DFT results

[r2SCAN-D4/SMD//B3LYP-D4] the aqueous reaction CH3C(O)OOH + SiH(OH)(GeH3)(SiH3) → CH3COOH + Si(OH)2(GeH3)(SiH3), undissociated molecules at 1 mol/L in pure water, no explicit solvent (remark: checked against only a few measurements): Gibbs energy of reaction at 25 °C = -421.8 kJ/mol
[ωB97M-V/C-PCM//B3LYP-D4] aqueous reaction H13FSi9 (SMILES F[Si]12[SiH2][SiH]3[SiH2][SiH]([SiH2][SiH]1[SiH2]3)[SiH2]2) + H2O2 → H13FOSi9 (SMILES F[Si]12O[SiH]3[SiH2][SiH]([SiH2][SiH]([SiH2]3)[SiH2]1)[SiH2]2) + H2O, undissociated molecules at 1 mol/L in pure water, no explicit solvent (remark: checked against only a few measurements): Gibbs energy of reaction at 25 °C = -508.6 kJ/mol
[PBE0-D3(BJ)/SMD//B3LYP-D4] reaction CH3C(O)OOH + Ge(OH)3(SiH3) → CH3COOH + Ge(OH)3(OSiH3) in aqueous solution, undissociated molecules at 1 mol/L in pure water, no explicit solvent (remark: checked against only a few measurements): Gibbs energy of reaction at 25 °C = -426.0 kJ/mol
[PBE0-D3(BJ)/SMD//B3LYP-D4] reaction SiH2(NH2)(NHSiH3) + H2O → SiH2(OH)(NH2) + SiH3(NH2) in aqueous solution, undissociated molecules at 1 mol/L in pure water, no explicit solvent (remark: checked against only a few measurements): Gibbs energy of reaction at 25 °C = -36.3 kJ/mol
[DLPNO-CCSD(T)/CBS//B3LYP-D4 plus ωB97M-V/SMD solvation] reaction Si(NH2)3(OSiH3) + H2O → Si(OH)(NH2)3 + SiH3(OH) in aqueous solution, undissociated molecules at 1 mol/L in pure water, no explicit solvent (remark: checked against only a few measurements): Gibbs energy of reaction at 25 °C = 8.6 kJ/mol
[ωB97M-V/SMD//B3LYP-D4] the aqueous reaction H3PO4 + [Si(OH)3(OGa(OH)3)]⁻ → [P(O)(OH)2(OGa(OH)3)]⁻ + Si(OH)4, undissociated molecules at 1 mol/L in pure water, no explicit solvent (remark: checked against only a few measurements): Gibbs energy of reaction at 25 °C = -35.5 kJ/mol, electronic energy of reaction = -40.5 kJ/mol
[ωB97M-V/SMD//B3LYP-D4] the aqueous reaction CH3C(O)OOH + SiH2(GeH3)2 → CH3COOH + SiH2(GeH3)(OGeH3), undissociated molecules at 1 mol/L in pure water, no explicit solvent (remark: checked against only a few measurements): Gibbs energy of reaction at 25 °C = -421.6 kJ/mol, electronic energy of reaction = -426.3 kJ/mol
[r2SCAN-D4/SMD//B3LYP-D4] reaction in water with NH2OH and Si(OH)3(N(SiH3)2) as reactants and Si(OH)3(ONH2) and SiH3(NHSiH3) as products, undissociated molecules at 1 mol/L in pure water, no explicit solvent (remark: checked against only a few measurements): Gibbs energy of reaction at 25 °C = -29.2 kJ/mol
[DLPNO-CCSD(T)/CBS//B3LYP-D4 plus ωB97M-V/SMD solvation] solution-phase reaction H3PO4 + Si(OH)3(OGe(OH)3) = P(O)(OH)2(OGe(OH)3) + Si(OH)4 (forward direction, solvent: water), undissociated molecules at 1 mol/L in pure water, no explicit solvent (remark: checked against only a few measurements): Gibbs energy of reaction at 25 °C = 2.0 kJ/mol
[ωB97M-V/SMD//B3LYP-D4] solution-phase process Si(NH2)3(N(CH3)2) + H2O → CH3(NHCH3) + Si(OH)(NH2)3 (solvent: water), undissociated molecules at 1 mol/L in pure water, no explicit solvent (remark: checked against only a few measurements): Gibbs energy of reaction at 25 °C = -68.4 kJ/mol, electronic energy of reaction = -57.4 kJ/mol
[ωB97M-V/SMD//B3LYP-D4] reaction in water with H2O and Si(OH)3(N(SiH3)2) as reactants and Si(OH)4 and SiH3(NHSiH3) as products, undissociated molecules at 1 mol/L in pure water, no explicit solvent (remark: checked against only a few measurements): Gibbs energy of reaction at 25 °C = -39.7 kJ/mol, electronic energy of reaction = -20.1 kJ/mol
[ωB97M-V/C-PCM//B3LYP-D4] reaction H2O + GeH(OH)2(GeH3) → GeH4 + GeH(OH)3 in aqueous solution, undissociated molecules at 1 mol/L in pure water, no explicit solvent (remark: checked against only a few measurements): Gibbs energy of reaction at 25 °C = -26.0 kJ/mol
[DLPNO-CCSD(T)/CBS//B3LYP-D4 plus ωB97M-V/SMD solvation] NH3 + Zn(OH)(OZn(OH)(H2O)2)(H2O)2 = Zn(OH)(NH2)(H2O)2 + Zn(OH)2(H2O)2 (aqueous, left to right), undissociated molecules at 1 mol/L in pure water, no explicit solvent (remark: checked against only a few measurements): Gibbs energy of reaction at 25 °C = 15.0 kJ/mol
[LC-ωPBE-D3(BJ)/SMD//B3LYP-D4] aqueous reaction HF + H10N6OSi4 (SMILES O[Si]12N[SiH]3N[SiH](N[SiH](N3)N1)N2) → H11FN6OSi4 (SMILES N[SiH]1N[SiH]2N[SiH](N1)N[Si](O)(F)N2), undissociated molecules at 1 mol/L in pure water, no explicit solvent (remark: checked against only a few measurements; the continuum hydrates HF too weakly): Gibbs energy of reaction at 25 °C = -120.7 kJ/mol
[DLPNO-CCSD(T)/CBS//B3LYP-D4 plus ωB97M-V/SMD solvation] step [BF(OH)3]⁻ + H2O → [B(OH)4]⁻ + HF in aqueous medium, undissociated molecules at 1 mol/L in pure water, no explicit solvent (remark: ωB97M-V favors borates' fluorination far too much, to judge by measurements; the continuum hydrates HF too weakly): Gibbs energy of reaction at 25 °C = 54.9 kJ/mol
[ωB97M-V/SMD//B3LYP-D4] the aqueous reaction HCl + GeH2(OH)(SiH3) → H2O + GeH2Cl(SiH3), undissociated molecules at 1 mol/L in pure water, no explicit solvent (remark: checked against only a few measurements): Gibbs energy of reaction at 25 °C = -53.7 kJ/mol, electronic energy of reaction = -69.0 kJ/mol